First-principles data

ordered Rb2Te0.5Se0.5 (space group P4/mmm, #123) / r²SCAN / volume 47.7 Å^3/atom